periclase (MgO) by SCAN -> TO phonon frequency at Γ 404 1/cm [measured: zone-centre TO phonon 12.05 THz]
monteponite (CdO) by r2SCANh -> TO phonon frequency at Γ 267 1/cm [measured: zone-centre TO phonon 270 cm⁻¹ (cubic)]
cubic BaZrO3 (space group No. 221) by optB86b-vdW (remark: the highest polar mode's) -> TO phonon frequency at Γ 502 1/cm
KTaO3 (space group Pm-3m) by MS2 (remark: the highest polar mode's) -> TO phonon frequency at Γ 530 1/cm
perovskite KCoF3 (space group No. 221) by HSE06 (remark: the highest polar mode's) -> TO phonon frequency at Γ 220 1/cm
rock-salt NiO by BEEF-vdW -> TO phonon frequency at Γ 325 1/cm [measured: zone-centre TO phonon 390 cm⁻¹ (rock-salt, far-IR reflectance)]
B1 PbS by r2SCANh -> TO phonon frequency at Γ 32.2 1/cm [measured: zone-centre TO phonon 67 cm⁻¹ (NaCl type, 77 K)]
zircon-type YPO4 by B3LYP (remark: the highest polar mode's) -> TO phonon frequency at Γ 1046 1/cm
wolframite-type MgWO4 (space group No. 13) by revPBE+D3 (remark: the highest polar mode's) -> TO phonon frequency at Γ 851 1/cm
chalcopyrite ZnSnP2 by revPBE+D3 (remark: the highest polar mode's) -> TO phonon frequency at Γ 365 1/cm
rock-salt KI by rev-vdW-DF2 -> TO phonon frequency at Γ 105 1/cm [measured: zone-centre TO phonon 101 cm⁻¹ (cubic)]
NdVO4 (space group No. 141) by B3LYP (remark: the highest polar mode's) -> TO phonon frequency at Γ 798 1/cm